At the MACE-MPA-0 (machine-learned potential) level, Sc₂Zr₂Cd (space group I4/mmm, no. 139) shows a shear modulus (Hill average) of 33.76 GPa, a Young's modulus (Hill average) of 86.73 GPa, an elastic constant C11 of 117.4 GPa, an elastic constant C12 of 19.85 GPa, an elastic constant C13 of 59.84 GPa and an elastic constant C33 of 93.03 GPa.
According to EV93, NbCoSi (space group F4̄3m, no. 216) has an electron effective mass of 0.23 m_e.
At the rVV10 level, LaY₃O₄Br₂I₂ (space group I4mm, no. 107) shows a formation energy of -3.12 eV/atom.
At the TM level, PtPd (space group P6̄m2, no. 187) shows a volume of 14.9 Å³/atom.